* TcRbCs$_{2}$O$_{4}$ (No. 121): HSE06 (remark: doubtful: the cell and its end members may not have kept one structure) energy relative to the composition-weighted average of Cs$_{3}$TcO$_{4}$ and Rb$_{3}$TcO$_{4}$ in their I-42m forms 13.01 meV per atom
* CsRb2TcO4 (I-42m): SG4 (remark: doubtful: the cell and its end members may not have kept one structure) energy relative to the composition-weighted average of Cs$_{3}$TcO$_{4}$ and Rb$_{3}$TcO$_{4}$ in their I-42m forms -6.115 meV per atom